* ordered In0.5Ga0.5N [Amm2], V_Ga[0] center (site 1 of 2), 32-atom cell: GGA-PBEsol (remark: doubtful: the moment doesn't fit the electron count, so bands are partly filled on this k-mesh) total spin magnetic moment of the cell 2.874 μ_B, maximum local spin moment 0.496 μ_B
* ordered ZnS0.25Se0.75 [P-43m], V_Zn[0] center, 32-atom cell, from the pure elements: r²SCAN+D4 ΔEf 3.86 eV